Computed values

1. elemental silicon (Fd-3m), (111) equi-biaxial tensile straining with free Poisson relaxation perpendicular to the plane: r2SCAN min. phonon freq. (16% biaxial strain, small-supercell q-points, excl. Γ acoustic modes, imaginary if < 0) 4.07 THz
2. cobalt disilicide (Fm-3m), fluorite-type structure, under a constant hydrostatic pressure of 8 GPa, in shear on (001) along [110], other stresses relaxed, stress and strain counted from the hydrostatic state: r2SCAN (remark: past the first instability in r2SCAN) min. phonon freq. (14% shear strain, small-supercell q-points, excl. Γ acoustic modes, imaginary if < 0) -2.19 THz, min. phonon freq. (15.8% shear strain, small-supercell q-points, excl. Γ acoustic modes, imaginary if < 0) -2.43 THz, min. phonon freq. (21% shear strain, small-supercell q-points, excl. Γ acoustic modes, imaginary if < 0) -3.07 THz, min. phonon freq. (35% shear strain, small-supercell q-points, excl. Γ acoustic modes, imaginary if < 0) -4.99 THz
3. titanium disilicide (Fddd), C54 phase, b < a < c, uniaxial tension along [001], all other stress components relaxed: r2SCAN lowest phonon frequency at 5% tensile strain (small-supercell wavevectors, translational modes excluded, negative if imaginary) 3.74 THz, lowest phonon frequency at 7.5% tensile strain (small-supercell wavevectors, translational modes excluded, negative if imaginary) 3.21 THz
4. copper (Fm-3m), under uniaxial compression along [111], all other stress components relaxed: r2SCAN minimum phonon frequency over q-points commensurate with a small supercell at a compressive strain of 8% (excluding acoustic modes at Γ, imaginary given as negative) 2.48 THz, minimum phonon frequency over q-points commensurate with a small supercell at a compressive strain of 12% (excluding acoustic modes at Γ, imaginary given as negative) 1.45 THz
5. C (Fd-3m), in tension along [100], other stresses relaxed: r2SCAN lowest phonon frequency at 30% tensile strain (small-supercell wavevectors, translational modes excluded, negative if imaginary) 8.73 THz
6. aluminum(III) oxide (R-3c), corundum lattice, sheared along [-1100] on the (0001) plane, remaining stresses kept at zero: r2SCAN (remark: past the first instability in r2SCAN) min. phonon freq. (21% shear strain, small-supercell q-points, excl. Γ acoustic modes, imaginary if < 0) -2.72 THz
7. carborundum (P63mc), 4H, uniaxial compressive stress along [2-1-10]: r2SCAN (remark: past the first instability in r2SCAN) minimum phonon frequency over q-points commensurate with a small supercell at a compressive strain of 18% (excluding acoustic modes at Γ, imaginary given as negative) -2.56 THz, minimum phonon frequency over q-points commensurate with a small supercell at a compressive strain of 20% (excluding acoustic modes at Γ, imaginary given as negative) -6.61 THz
8. moly disilicide (I4/mmm), C11b-type structure, tensile axis [100], uniaxial stress state: r2SCAN (remark: past the first instability in r2SCAN) lowest phonon frequency at 15% tensile strain (small-supercell wavevectors, translational modes excluded, negative if imaginary) -1.06 THz
9. tungsten silicide (I4/mmm), C11b, (100) biaxial tension, in-plane ε_1 = ε_2, out-of-plane σ_3 = 0: r2SCAN (remark: past the first instability in r2SCAN) min. phonon freq. (10% biaxial strain, small-supercell q-points, excl. Γ acoustic modes, imaginary if < 0) -1.88 THz
10. Ga2O3 (C2/m), β-gallia-type structure, axes b < c < a, β = 104°, in tension along [10-1], other stresses relaxed: r2SCAN lowest phonon frequency at 7.5% tensile strain (small-supercell wavevectors, translational modes excluded, negative if imaginary) 3.20 THz, lowest phonon frequency at 8.8% tensile strain (small-supercell wavevectors, translational modes excluded, negative if imaginary) 3.07 THz
11. wolfram (Im-3m), sheared along [001] on (110), cell otherwise free to relax: r2SCAN min. phonon freq. (28% shear strain, small-supercell q-points, excl. Γ acoustic modes, imaginary if < 0) 2.12 THz
12. elemental ruthenium (P63/mmc), under uniaxial compression along [10-10], all other stress components relaxed: r2SCAN (remark: past the first instability in r2SCAN) minimum phonon frequency over q-points commensurate with a small supercell at a compressive strain of 11% (excluding acoustic modes at Γ, imaginary given as negative) -2.26 THz
13. LiNbO3 (R3c), LiNbO3-type structure, in tension along [0001], other stresses relaxed: r2SCAN lowest phonon frequency at 10% tensile strain (small-supercell wavevectors, translational modes excluded, negative if imaginary) 3.24 THz
14. aluminium (Fm-3m), sheared along [1-10] on (111), cell otherwise free to relax: r2SCAN (remark: past the first instability in r2SCAN) min. phonon freq. (17.5% shear strain, small-supercell q-points, excl. Γ acoustic modes, imaginary if < 0) -1.77 THz
15. titanium(III) nitride (Fm-3m), (100) equi-biaxial tensile straining with free Poisson relaxation perpendicular to the plane: r2SCAN (remark: past the first instability in r2SCAN) min. phonon freq. (6% biaxial strain, small-supercell q-points, excl. Γ acoustic modes, imaginary if < 0) -1.14 THz, min. phonon freq. (8% biaxial strain, small-supercell q-points, excl. Γ acoustic modes, imaginary if < 0) -2.69 THz, min. phonon freq. (12% biaxial strain, small-supercell q-points, excl. Γ acoustic modes, imaginary if < 0) -3.79 THz
16. silicon(IV) oxide (P3121), alpha-quartz form, [2-1-13] tensile test, cell otherwise relaxed: r2SCAN (remark: the indices depend on the axes' setting, which may be turned 180° about c from the usual one) lowest phonon frequency (of the zone-centre optical modes, negative if imaginary, at 30% tensile strain) 4.32 THz
17. CdTe (F-43m), in shear on (111) along [1-10], other stresses relaxed: r2SCAN min. phonon freq. (35% shear strain, small-supercell q-points, excl. Γ acoustic modes, imaginary if < 0) 0.59 THz
18. HfO2 (P21/c), baddeleyite structure, axes a < b < c, β = 100°, in uniaxial strain normal to (100), lateral lattice held: r2SCAN lowest phonon frequency at 6% tensile strain (small-supercell wavevectors, translational modes excluded, negative if imaginary) 2.58 THz, lowest phonon frequency at 9% tensile strain (small-supercell wavevectors, translational modes excluded, negative if imaginary) 2.41 THz
19. AlN (P63mc), wurtzite structure, under a constant hydrostatic pressure of 4 GPa, in shear on (0001) along [1-100], other stresses relaxed, stress and strain counted from the hydrostatic state: r2SCAN min. phonon freq. (24.5% shear strain, small-supercell q-points, excl. Γ acoustic modes, imaginary if < 0) 3.18 THz
20. nickel monosilicide (Pnma), MnP-type, b < a < c, (001)[010] shear, all other stress components relaxed: r2SCAN min. phonon freq. (8.8% shear strain, small-supercell q-points, excl. Γ acoustic modes, imaginary if < 0) 3.58 THz
21. elemental tantalum (Im-3m), under uniaxial compression along [111], all other stress components relaxed: r2SCAN minimum phonon frequency over q-points commensurate with a small supercell at a compressive strain of 8% (excluding acoustic modes at Γ, imaginary given as negative) 0.51 THz
22. elemental rhodium (Fm-3m), (110) equi-biaxial tensile straining with free Poisson relaxation perpendicular to the plane: r2SCAN (remark: run without spin, though a magnetic state lies lower at the highest stress) min. phonon freq. (8% biaxial strain, small-supercell q-points, excl. Γ acoustic modes, imaginary if < 0) 0.96 THz
23. zirconium(IV) oxide (P42/nmc), tetragonal structure, in shear on (010) along [100], other stresses relaxed: r2SCAN (remark: past the first instability in r2SCAN) min. phonon freq. (10.5% shear strain, small-supercell q-points, excl. Γ acoustic modes, imaginary if < 0) -0.68 THz, min. phonon freq. (17.5% shear strain, small-supercell q-points, excl. Γ acoustic modes, imaginary if < 0) -3.45 THz
24. Ir (Fm-3m), in biaxial tension in (100), equal strains in the plane, free along its normal: r2SCAN min. phonon freq. (6% biaxial strain, small-supercell q-points, excl. Γ acoustic modes, imaginary if < 0) 0.27 THz